Simulation summary

With r2SCAN+rVV10, we obtain for Be-doped polar orthorhombic Hf<sub>0.5</sub>Zr<sub>0.5</sub>O<sub>2</sub> (Pca2₁) with Be on 3.12% of cation sites and charge-compensating vacancies on 1.56% of O sites ((111) film at -2% biaxial strain, one quasi-random Zr16Hf15BeO63 cell, uniform polarization reversal with oxygen crossing the cation planes, through Pbcm) (remark: this method missed its lab check; real films switch at far lower fields) an ideal coercive field from the steepest point of the switching energy profile, forward of 14.3 MV/cm and an intrinsic coercive field from the maximum slope of the switching path, backward of 15.7 MV/cm.

With DFT-PBEsol, we obtain for Pca2₁ HfO<sub>2</sub> with Y on 6.25% and Ta on 6.25% of the cation sites ((001) film at -2% biaxial strain, one quasi-random Hf28Y2Ta2O64 cell, uniform polarization reversal with the polar and spacer layers swapping roles) (remark: the same calculation in r2SCAN+rVV10 missed its lab check; real films switch at far lower fields) an ideal coercive field from the steepest point of the switching energy profile, forward of 16.7 MV/cm and an intrinsic coercive field from the maximum slope of the switching path, backward of 17.9 MV/cm.

Calculations on polar orthorhombic ZrO<sub>2</sub> (S.G. 29, Pca21), 1.56% O site vacancies, uncompensated ((111) film at +2% biaxial strain, Zr32O63 cell, uniform polarization reversal through the tetragonal structure) with r2SCAN+rVV10 (remark: this method missed its lab check; real films switch at far lower fields) yield an ideal coercive field from the steepest point of the switching energy profile, forward of 7.9 MV/cm and an intrinsic coercive field from the maximum slope of the switching path, backward of 7.9 MV/cm.

Calculations on Pca2₁ Hf<sub>0.5</sub>Zr<sub>0.5</sub>O<sub>2</sub> with Al on 6.25% and W on 3.12% of the cation sites (stress-free, one quasi-random Zr15Hf14Al2WO64 cell, uniform polarization reversal with oxygen crossing the cation planes, through Pbcm) with DFT-PBEsol (remark: the same calculation in r2SCAN+rVV10 missed its lab check; real films switch at far lower fields) yield an ideal coercive field from the steepest point of the switching energy profile, forward of 15.2 MV/cm and an intrinsic coercive field from the maximum slope of the switching path, backward of 15.6 MV/cm.

Calculations on Sr-doped polar orthorhombic Hf<sub>0.5</sub>Zr<sub>0.5</sub>O<sub>2</sub> (Pca2₁) with Sr on 6.25% of cation sites and charge-compensating vacancies on 3.12% of O sites ((001) film at 0% biaxial strain, one quasi-random Hf15Zr15Sr2O62 cell, uniform polarization reversal with oxygen crossing the cation planes, through Pbcm) with DFT-r2SCAN (remark: the same calculation in r2SCAN+rVV10 missed its lab check; real films switch at far lower fields) yield an ideal coercive field from the steepest point of the switching energy profile, forward of 17.8 MV/cm and an intrinsic coercive field from the maximum slope of the switching path, backward of 18.0 MV/cm.

With r2SCAN+rVV10, we obtain for Pca2₁ Hf<sub>0.5</sub>Zr<sub>0.5</sub>O<sub>2</sub> with La on 6.25% and Ta on 6.25% of the cation sites ((001) film at +2% biaxial strain, one quasi-random Hf14Zr14La2Ta2O64 cell, uniform polarization reversal with the polar and spacer layers swapping roles) (remark: this method missed its lab check; the path passes a structure below both polar states; real films switch at far lower fields) an ideal coercive field from the steepest point of the switching energy profile, forward of 17.9 MV/cm and an intrinsic coercive field from the maximum slope of the switching path, backward of 22.8 MV/cm.

With r2SCAN+rVV10, we obtain for Pca2₁ ZrO<sub>2</sub> with Y on 9.38% and V on 9.38% of the cation sites (stress-free, one quasi-random Zr26Y3V3O64 cell, uniform polarization reversal with oxygen crossing the cation planes, through Pbcm) (remark: this method missed its lab check; the polar phase is strongly distorted; real films switch at far lower fields) an ideal coercive field from the steepest point of the switching energy profile, forward of 12.4 MV/cm and an intrinsic coercive field from the maximum slope of the switching path, backward of 8.5 MV/cm.

Calculations on Gd-doped polar orthorhombic HfO<sub>2</sub> (Pca2₁) with Gd on 6.25% of cation sites and charge-compensating vacancies on 1.56% of O sites ((001) film at +1% biaxial strain, one quasi-random Hf30Gd2O63 cell, uniform polarization reversal through the tetragonal structure) with r2SCAN+rVV10 (remark: this method missed its lab check; the tetragonal structure is no minimum here, so the path may pass by others; real films switch at far lower fields) yield an ideal coercive field from the steepest point of the switching energy profile, forward of 14.1 MV/cm and an intrinsic coercive field from the maximum slope of the switching path, backward of 12.2 MV/cm.

Calculations on polar orthorhombic (Pca21) Hf0.5Zr0.5O2 with Si on 3.12% of the cation sites and uncompensated vacancies on 3.12% of the O sites (stress-free, one quasi-random Zr16Hf15SiO62 cell, uniform polarization reversal through the tetragonal structure) with DFT (LDA) (remark: the same calculation in r2SCAN+rVV10 missed its lab check; real films switch at far lower fields) yield an ideal coercive field from the steepest point of the switching energy profile, forward of 10.7 MV/cm and an intrinsic coercive field from the maximum slope of the switching path, backward of 6.3 MV/cm.

With r2SCAN+rVV10, we obtain for polar orthorhombic ZrO<sub>2</sub> (S.G. 29, Pca21), 3.12% O site vacancies, uncompensated ((111) film at +2% biaxial strain, Zr32O62 cell, uniform polarization reversal through the tetragonal structure) (remark: this method missed its lab check; real films switch at far lower fields) an ideal coercive field from the steepest point of the switching energy profile, forward of 8.8 MV/cm and an intrinsic coercive field from the maximum slope of the switching path, backward of 8.2 MV/cm.

With DFT (LDA), we obtain for polar o-Hf<sub>0.5</sub>Zr<sub>0.5</sub>O<sub>2</sub> with 6.25% of the cations replaced by Sn ((111) film at -2% biaxial strain, one quasi-random Hf15Zr15Sn2O64 cell, uniform polarization reversal with oxygen crossing the cation planes, through Pbcm) (remark: the same calculation in r2SCAN+rVV10 missed its lab check; real films switch at far lower fields) an ideal coercive field from the steepest point of the switching energy profile, forward of 17.4 MV/cm and an intrinsic coercive field from the maximum slope of the switching path, backward of 16.4 MV/cm.

With DFT-PBEsol, we obtain for Pca2₁ HfO<sub>2</sub> with Y on 3.12% and V on 3.12% of the cation sites (stress-free, one quasi-random Hf30YVO64 cell, uniform polarization reversal with the polar and spacer layers swapping roles) (remark: the same calculation in r2SCAN+rVV10 missed its lab check; another path to the same state is lower; real films switch at far lower fields) an ideal coercive field from the steepest point of the switching energy profile, forward of 13.5 MV/cm and an intrinsic coercive field from the maximum slope of the switching path, backward of 14.5 MV/cm.